Task: estimate the RPBE//r2SCAN+rVV10 result for the reaction Al(Me2amd)3* → Al vacancy + Al(Me2amd)3(g) (Me2amd = N,N'-dimethylacetamidinate) at a top Al atom (originally bonded to 3 F and 3 O) on surface-fluorinated α-Al2O3(0001), 10.2 F nm⁻² (in a rebuilt form of the surface, 1.37 nm² cell) (remark: not checked against measurements; a state may be metastable; the surface has many rebuilt forms, and lower ones may exist).
Answer: E_des(etch product) 1.13 eV

Task: estimate the r2SCAN+rVV10 result for the reaction Hf(Me2amd)3* + F* → Hf vacancy + HfF(Me2amd)3(g) (Me2amd = N,N'-dimethylacetamidinate) at a top Hf atom (originally bonded to 6 F) on HfF4 (-111) surface (1.78 nm² cell) (remark: not checked against measurements; a state may be metastable).
Answer: E_des(etch product) 3.54 eV

Task: estimate the r2SCAN+rVV10 result for the reaction Hf(NH3)* + 4 F* → Hf vacancy + HfF4(NH3)(g) at a top Hf atom (originally bonded to 6 F; already out on the surface, 6.3 Å from its lattice site) on fluorinated monoclinic HfO2(-111) surface at a F coverage of 18.3 nm⁻² (in a rebuilt form of the surface, 1.31 nm² cell) (remark: not checked against measurements; the surface has many rebuilt forms, and lower ones may exist; the surface is metastable, as it has a lower form).
Answer: E_des(etch product) 3.10 eV

Q: What does r2SCAN+rVV10 give for the reaction Zr(HCOO)3* + F* → Zr vacancy + ZrF(HCOO)3(g) at a top Zr atom (originally bonded to 6 F) on (-111)-oriented β-ZrF4 surface (1.80 nm² cell) (remark: not checked against measurements)?
A: The E_des(etch product) is 3.25 eV.

Q: What does rev-vdW-DF2//r2SCAN+rVV10 give for the reaction Al(CH3CN)2* + 3 F* → AlF3(CH3CN)2(g) at the added Al atom (originally bonded to 5 F) on α-AlF3(01-12) with one added AlF3 unit (1.92 nm² cell) (remark: not checked against measurements; a state may be metastable)?
A: The E_des(etch product) is 3.50 eV.

Q: What does RPBE//r2SCAN+rVV10 give for the reaction Fe(acac)3* → Fe vacancy + Fe(acac)3(g) at a top Fe atom (originally bonded to 5 F) on FeF3(01-12) (5-fold-coordinated site) (1.33 nm² cell) (remark: not checked against measurements; a state may be metastable; another spin state is close in energy; crowded by its periodic images)?
A: The E_des(etch product) is -2.49 eV.